First-principles data

initial intermediate in aqueous-phase Si–Ge bond breaking by OH⁻ in the Si(OH)F2–GeH3 cluster model of SiGe, 3 further explicit waters, etchant at 1 mol/L, associative path; at this point: adduct by B3LYP-D4/C-PCM -> Si-Ge bond distance (bond to the leaving group) 2.396 Å
second intermediate in the aqueous cleavage of the Si-Ge bond of SiF3-Ge(SiH3)3 (a cluster model of SiGe) by water, 3 further explicit waters, in pure water, associative path; at this point: with the bond broken and a new group on the center by B3LYP-D4/C-PCM -> Si-Ge bond distance (bond to the leaving group) 4.360 Å, new Si–O bond length 1.586 Å, bond angle between the newly attached and departing groups 72 deg
the third transition state in the aqueous oxidation of the Si-Ge bond of SiH2(OH)-GeH3 (a cluster model of SiGe) by H2O2 with F⁻, 3 further explicit waters, etchant at 1 mol/L, its parts already together, multistep oxidation; at this point: Ge-O forms, Si-Ge breaks, O-O breaks and H transfer by B3LYP-D4/C-PCM -> Si-Ge bond distance (bond to the leaving group) 2.567 Å, imaginary frequency (absolute value) 463 cm^-1
the first transition state in the aqueous cleavage of the Si-Ge bond of Si(GeH3)(OH)2-GeH3 (a cluster model of SiGe) by HF2⁻, 2 further explicit waters, etchant at 1 mol/L, associative path; at this point: Si-F forms by B3LYP-D4/C-PCM -> Si-Ge bond distance (bond to the leaving group) 2.390 Å, imaginary frequency (absolute value) 92 cm^-1, Si-F distance (forming bond) 2.284 Å, forming bond–leaving group bond angle 78 deg